With HSE06, we obtain for Sn2TiTe5Se in Cm (remark: doubtful: it includes the strain energy of another functional's geometry) an energy of mixing from Sn2TiSe6 and Sn2TiTe6 in the P-31m structure of -0.102 meV/atom.

Calculations on Zr substituting for Hf in HfMoFe4 in F-43m (1 in 4) with TM (remark: doubtful: it includes the strain energy of another functional's geometry) yield a substitution energy of 0.27 eV.

Calculations on neutral Te(i) in Pt5Se9Te in P3m1, trigonal (45-atom cell, from the pure elements) with rVV10 yield a formation energy of 2.60 eV.

Calculations on Al4As3GaP2 in Imm2, orthorhombic with HSE06 yield a formation energy of -0.63 eV per atom.

With HSE06, we obtain for BC2V6 in R-3, rhombohedral (remark: doubtful: it includes the strain energy of another functional's geometry) a formation energy of -0.53 eV per atom.

With PBEsol, we obtain for Si(Ga) (site 2 of 2) in Al5Ga4Zn in P-1, triclinic (1 in 20) a substitution energy of 0.39 eV.

With r2SCAN, we obtain for Ta3NbN4O4 in Cm an energy of mixing from TaNO and NbNO in the C2/m structure of 4.278 meV/atom.

Calculations on a neutral Zn-on-Sc antisite in Sr2ScPt4Zn3 in P-4m2 (40-atom cell) with r2SCAN yield a density of states within about 0.4 eV of the Fermi level of 0.370 states/eV per atom.

With PBEsol, we obtain for a lanthanum cobalt manganite(010) slab in P2_1/c, monoclinic (10.8 Å film) a density of states within about 0.2 eV of the Fermi level of 0.384 states/eV per atom, a spin polarisation near the Fermi level of -56.08 % and a largest spin moment on one atom of 2.841 μB.

With LDA, we obtain for AgAuIn2O4 in P2/m, monoclinic a hole mass (harmonic mean over directions) of 0.531 m_e.

With LDA, we obtain for an AlPtY4Zn2(11-20) slab in R-3m, rhombohedral (5.0 Å film) a calculated band gap of 0.00 eV.

With PBEsol, we obtain for Ni(Pd) (site 2 of 3) in Au2Cu3Pd3 in Pmmm, orthorhombic (1 in 12) a density of states within about 0.4 eV of the Fermi level of 0.630 states/eV per atom.

With MACE-MPA-0 (machine-learned potential), we obtain for BaCa3Se4 in P4/mmm, tetragonal an elastic constant C44 of 23.74 GPa, a Poisson's ratio (Hill average) of 0.231, a longitudinal speed of sound in a polycrystal of 4.496 km/s, a transverse speed of sound in a polycrystal of 2.659 km/s and an elastic Debye temperature of 282.9 K.

With HSE12s, we obtain for the (10-10) surface of NbMo6 in R-3 (10.2 Å film) a work function of 4.27 eV.

With HSE06, we obtain for the (110) surface of Sc2NiGa in P4/mmm (9.1 Å film) a density of states within about 0.2 eV of the Fermi level of 0.579 states/eV per atom.

Calculations on Ag2CdSiS2Se2 in P1 with HSE06 yield a hole mass (harmonic mean over directions) of 1.001 m_e.